First-principles data

Crystal & Space group & Functional & Result \\
\hline
MnPd4Zn3 & Pmmm & r2SCAN & magnetization 0.48 T; spin polarization at the Fermi level -20 % \\
BaNd2In2O7 & P42/mnm & r2SCAN & in-plane (ab) electron effective mass 0.35 m_e; electron effective mass along c 0.47 m_e \\
C₉H₁₂ClN & P-1 & r²SCAN+rVV10 shifted to the HSE06 gap & absorption threshold for vertical transitions at α = 1 μm⁻¹ 3.96 eV; calculated absorption onset relative to the band gap 0.04 eV; absorption threshold for vertical transitions at α = 10 μm⁻¹ 4.18 eV; direct optical absorption coefficient α at λ = 589 nm 0.00 per μm; theoretical maximum power conversion efficiency of a 0.5 μm thick solar cell from direct absorption 0.0 % \\
Sc₈PSe₃S₄ & R-3m & r2SCAN & DOS(EF) 0.48 per eV per atom \\
Y₃Pt₃In₂Sn & Amm2 & r2SCAN & ⟨ε2^inter⟩ (800–2500 nm) 18 \\
SrMn₃(AsO₄)₃ & Imma & r²SCAN+U & electron m* (∥ a) 0.64 m_e; electron effective mass along c 0.89 m_e \\
AcH₂Br & P-3m1 & r²SCAN+rVV10 & Ac 6d orbital occupancy per atom 1.8; Ac 5f orbital occupancy per atom 0.4; Ac 5f-band center vs. VBM (occupied states) -1.58 eV; H 1s orbital occupancy per atom 1.1; H 1s-band center vs. VBM (occupied states) -1.74 eV; Br 4p orbital occupancy per atom 5.3 \\
K₂U₃O₈(IO₃)₄ & P-1 & r2SCAN & bulk modulus 26 GPa \\